First-principles data

When trigonal B<sub>6</sub>P<sub>2</sub>AsSb<sub>3</sub> [P3m1] is calculated with PET-MAD-S 1.6 (machine-learned potential), the lowest q = 0 optical phonon frequency ν<sub>opt</sub> (minus sign if imaginary) is 64.79 1/cm.
When In2Ga3NAs4 [R3m] (+1% biaxial strain in the (0001) plane) is calculated with r2SCAN, the volume is 22.6 Å³/atom.
We ran r2SCAN on RbRhTe2 [R-3m] and found that its density is 6.237 g cm⁻³, its avg. NN distance r<sub>NN</sub> is 2.934 Å, its a-axis lattice constant is 4.131 Å, its c-axis lattice parameter is 23.98 Å and its average distance from the Rb site to its 6 nearest neighbors is 3.612 Å.
We ran optB86b-vdW on monoclinic Co<sub>2</sub>CuAl<sub>2</sub> intermetallic [Cm] and found that its density of states within about 0.4 eV of the Fermi energy is 0.874 states/eV per atom, its spin polarization near E<sub>F</sub> is -30.16 % and its maximum atom-resolved spin moment is 0.975 μ_B.
When PbSnO3 [Pnma] is calculated with r2SCAN, the formation enthalpy is -1.58 eV per atom.
When tetragonal Ir<sub>2</sub>NiGa intermetallic [P4/mmm] is calculated with PBEsol, the Debye temperature (elastic) is 337.6 K.
We ran HSE06 on rhombohedral BeMg<sub>3</sub>TeS<sub>3</sub> [R3m] and found that its lowest q = 0 optical phonon frequency ν<sub>opt</sub> (minus sign if imaginary) is 97.26 1/cm.
When trigonal PdAg<sub>2</sub>I<sub>6</sub> (palladium silver iodide) [P-31m] is calculated with r2SCAN, the calculated VBM–CBM gap is 0.00 eV.